First-principles data

MgVRh2 (space group P4/mmm) | HSE06 hybrid DFT (remark: doubtful: it includes the strain energy of another functional's geometry) | formation energy: -0.6 eV/atom
MgCd2Pd3Zn2 (space group Immm) | DFT (PBEsol) | formation energy: -0.4 eV/atom